{"compound": "Zn3Ta4Y2C3", "space_group": "C2/c", "method": "r2SCAN", "N(E_F) [per eV per atom]": 0.39}
{"compound": "MgSnN", "space_group": "C2/m", "method": "r2SCAN+rVV10", "N(E_F) [per eV per atom]": 0.17}
{"compound": "Mn2Ca2Si2C", "space_group": "I4/mmm", "method": "r2SCAN+rVV10", "N(E_F) [per eV per atom]": 0.33}
{"compound": "In5Au4Sr", "space_group": "C2/m", "method": "r2SCAN", "N(E_F) [per eV per atom]": 0.29}
{"compound": "IrRhMn2", "space_group": "I4/mmm", "method": "r2SCAN", "N(E_F) [per eV per atom]": 0.64}
{"compound": "Ni8LaCaC2", "space_group": "P6/mmm", "method": "r2SCAN", "N(E_F) [per eV per atom]": 0.65}
{"compound": "Ir6Ni5V", "space_group": "Immm", "method": "r2SCAN", "N(E_F) [per eV per atom]": 0.93}
{"compound": "Pt4MnSr2Sb3", "space_group": "P-4m2", "method": "r2SCAN", "N(E_F) [per eV per atom]": 0.42}
{"compound": "Rh4Zr3", "space_group": "R-3", "method": "r2SCAN", "N(E_F) [per eV per atom]": 0.61}
{"compound": "MoW5V6", "space_group": "Immm", "method": "r2SCAN", "N(E_F) [per eV per atom]": 0.80}
{"compound": "BaZn3Sn3", "space_group": "R-3m", "method": "r2SCAN", "N(E_F) [per eV per atom]": 0.37}
{"compound": "Ni6BAs2", "space_group": "P-62m", "method": "r2SCAN", "N(E_F) [per eV per atom]": 0.25}
{"compound": "Zn5MgSr2", "space_group": "Cmcm", "method": "r2SCAN", "N(E_F) [per eV per atom]": 0.58}
{"compound": "MgTi5Pd6", "space_group": "Immm", "method": "r2SCAN", "N(E_F) [per eV per atom]": 0.77}
{"compound": "HgPbO", "space_group": "P4/nmm", "method": "r2SCAN+rVV10", "N(E_F) [per eV per atom]": 0.047}
{"compound": "Sn4Rh", "space_group": "P3_121", "method": "r2SCAN", "N(E_F) [per eV per atom]": 0.35}